| Crystal | Case | Theory | Remark | Reverse Ea relative to isolated adsorbed products [eV] |
|---|---|---|---|---|
| Si₃H₈(a) → SiH₃SiHSiH₃(a) + H(a) on Si-terminated Mo₃Si(110) predosed to a coverage of 7.4 Br atoms/nm² | simulation cell of 1.35 nm² in the surface plane | RPBE//rev-vdW-DF2 | the layer rearranges into a higher form than its reference, and a lower one may exist; the saddle has no imaginary mode on a rigid slab | 0.36 |